crystal & space group & system & method & enthalpy of formation [eV per atom] \\
\hline
ScPtSi & Pnma, no. 62 & - & revTPSS & -1.22 \\
KGeSe3 & Cc & - & r2SCAN meta-GGA & -0.69 \\
InSnSiN3 & Pna21 & - & r2SCAN+rVV10 & -0.52 \\
CoTa$_2$S$_6$ & P2$_1$/m, no. 11 & - & r2SCAN+rVV10 & -0.96 \\
Pt$_3$P$_4$ & Cc, no. 9 & - & r2SCAN+rVV10 & -0.66 \\
CaNiMoO$_4$(O$_2$) & P-1, no. 2 & - & r2SCAN+U & -1.91 \\
Al$_2$As$_3$F$_{15}$ & P31m, no. 157 & - & r2SCAN meta-GGA & -2.79 \\
Zr$_3$O & P6$_3$22, no. 182 & - & r2SCAN meta-GGA & -1.51 \\
Cu$_2$Hg$_2$O$_5$ & P4$_2$/m, no. 84 & - & r2SCAN+rVV10 & -0.43 \\
RuAl$_2$Si & P6$_3$/mmc, no. 194 & - & r2SCAN meta-GGA & -0.51 \\
WGa & Pbcm, no. 57 & - & r2SCAN meta-GGA & 0.03 \\
ScCrC$_2$ & P6$_3$/mmc, no. 194 & - & r2SCAN meta-GGA & -0.39 \\
Ga3N2 & P3m1 & - & r2SCAN meta-GGA & -0.49 \\
Y2Sc3Ni3 & Pccn & - & r2SCAN meta-GGA & -0.30 \\
FeNiP & P-62m, no. 189 & - & r2SCAN meta-GGA & -0.42 \\
Mg4(BH4)(BO3)2F & C2 & - & r2SCAN+rVV10 & -2.12 \\
SrNb$_2$O$_5$ & P2$_1$, no. 4 & - & r2SCAN+rVV10 & -3.06 \\
Mg$_2$Ga$_2$Tc$_2$O$_9$ & P-3c1, no. 165 & - & r2SCAN meta-GGA & -2.13 \\
ZnSc$_2$O$_3$(TeO$_3$) & P2$_1$/c, no. 14 & spin polarisation off & r2SCAN+rVV10 & -2.59 \\
Au$_7$Sn$_2$C & P-1, no. 2 & - & r2SCAN meta-GGA & -0.01 \\
Tl2Sn2TaO5 & P21/c & - & r2SCAN meta-GGA & -1.77 \\
TlF$_2$ & R-3m, no. 166 & - & r2SCAN meta-GGA & -2.00 \\
Co$_2$RhSi & Pnma, no. 62 & - & r2SCAN meta-GGA & -0.39 \\
ZrTiVO$_6$ & C2, no. 5 & - & r2SCAN+U & -3.15 \\
VCu$_2$Zn & P4/m, no. 83 & - & r2SCAN meta-GGA & -0.01 \\
PrZn$_3$MnN$_4$ & P1, no. 1 & - & r2SCAN meta-GGA & -0.45 \\
IrMoO5 & C2/c & - & r2SCAN+rVV10 & -1.44 \\
Ga$_2$CrO$_5$ & P2/m, no. 10 & - & r2SCAN+U+rVV10 & -2.11 \\
Zn$_2$WO$_4$ & C222$_1$, no. 20 & - & r2SCAN+U & -1.77 \\
NaMoRe$_2$O$_6$ & P-1, no. 2 & - & r2SCAN meta-GGA & -1.79 \\
AlSbO$_3$S & R-3, no. 148 & - & r2SCAN+rVV10 & -1.83 \\
Co$_2$RuO$_4$ & Imma, no. 74 & - & r2SCAN+U & -1.25 \\